Simulation summary

[DFT (PBEsol)] lanthanum cobalt hydride LaCoH3 in Cmcm: calculated band gap = 0.00 eV
[r2SCAN meta-GGA] lanthanum iridium boride LaIr3B2 in P6/mmm, spin-restricted: calculated band gap = 0.00 eV [measured: LaIr3B2 (CaCu5 type (hP6), P6/mmm): band gap 0 eV (a metal, no gap)]
[HSE06 hybrid DFT] AcOBr in P4/nmm: calculated band gap = 5.36 eV
[HSE06 hybrid DFT] Ba2MgB2O6 in R-3m: calculated band gap = 6.73 eV